a (010)-oriented Tl2PdClBr3 surface in Amm2 (15.2 Å thick) was studied in HISS, where its electron affinity (EA) equals 3.4 eV.
A 2D slab of CoO8Cl2 in R-3 (layer number N = 1) was studied in mBEEF, where its electron affinity (EA) equals 6.4 eV.